HSE06 on r2SCAN geometries gives a Zn atom (bonded to 4 O; 3.52 Å from the defect) at interstitial H (charge -1; as H on metal; nearest metals Zn at 1.7 Å, Zn at 1.7 Å, Zn at 2.6 Å, Zn at 2.7 Å and Zn at 2.9 Å) in amorphous In-Zn mixed oxide with a molar In-to-Zn ratio of 1:2 (remark: such values missed their lab check; a learned potential made the glass; usually not the lowest form at this charge; includes a lasting rearrangement of the glass) a QCC C_Q for Zn-67 of 25.4 MHz. HSE06 on r2SCAN geometries gives a Zn atom (neighbours O at 1.84, 1.86 and 1.93 Å; nearest metal Zn at 2.73 Å; 2.46 Å from the defect) at an O vacancy (charge +2; the missing O was bonded to 1 In and 3 Zn; nearest metals Zn at 2.0 Å, Zn at 2.2 Å, Zn at 2.5 Å, In at 2.6 Å and In at 3.3 Å) in amorphous In-Zn mixed oxide with a molar In-to-Zn ratio of 1:5 (remark: such values missed their lab check; a learned potential made the glass) a QCC C_Q for Zn-67 of 56.2 MHz and a η_Q of 0.52. LAK on r2SCAN geometries gives a Zn atom (bonded to 4 O; 2.23 Å from the defect) at interstitial H (charge -1; as a hydroxyl; nearest metals Zn at 2.2 Å, Zn at 2.4 Å, Zn at 2.5 Å, Zn at 2.6 Å and Zn at 2.7 Å) in amorphous Ga-Zn mixed oxide with a molar Ga-to-Zn ratio of 1:2 (remark: such values missed their lab check; a learned potential made the glass; metals trap two of the electrons, and in HSE06 such forms are almost never as stable as charge +1; includes a lasting rearrangement of the glass) a QCC C_Q for Zn-67 of 21.7 MHz. r2SCAN with semicore states gives a Zn atom (bonded to 4 O at 1.93 to 2.16 Å) in amorphous Ga-Zn mixed oxide with a molar Ga-to-Zn ratio of 1:5 (quenched sample no. 3, free of defects) (remark: such values missed their lab check; a learned potential made the glass) a QCC C_Q for Zn-67 of 30.3 MHz. HSE06 on r2SCAN geometries gives a Zn atom (bonded to 4 O; 3.50 Å from the defect) at an O vacancy (charge +2; the missing O was bonded to 4 Zn; nearest metals Zn at 2.1 Å, Zn at 2.6 Å, Zn at 2.8 Å, Zn at 2.9 Å and Ga at 3.5 Å) in amorphous InGaZnO_x (In/Ga/Zn molar ratio 1/3/6) (remark: such values missed their lab check; a learned potential made the glass; the sign means little, as η is near 1) a QCC C_Q for Zn-67 of -14.3 MHz. LAK on r2SCAN geometries gives a Zn atom (bonded to 4 O; 2.52 Å from the defect) at interstitial H (charge -1; as a hydroxyl; nearest metals Zn at 2.2 Å, Zn at 2.3 Å, Zn at 2.4 Å, Zn at 2.5 Å and Zn at 2.8 Å) in amorphous Ga-Zn mixed oxide with a molar Ga-to-Zn ratio of 1:1 (remark: such values missed their lab check; a learned potential made the glass; metals trap two of the electrons; includes a lasting rearrangement of the glass; the sign means little, as η is near 1) a QCC C_Q for Zn-67 of -14.0 MHz. r2SCAN meta-GGA gives a Zn atom (bonded to 4 O; to 5 O without the defect; 2.53 Å from the defect) at interstitial H (charge -1; as H on metal; nearest metals Zn at 1.7 Å, Zn at 1.7 Å, Zn at 2.5 Å, Zn at 2.7 Å and In at 3.0 Å) in amorphous In-Ga-Zn oxide (In:Ga:Zn = 2:1:3) (remark: such values missed their lab check; a learned potential made the glass; usually not the lowest form at this charge; includes a lasting rearrangement of the glass) a QCC C_Q for Zn-67 of 29.9 MHz and a η_Q of 0.76.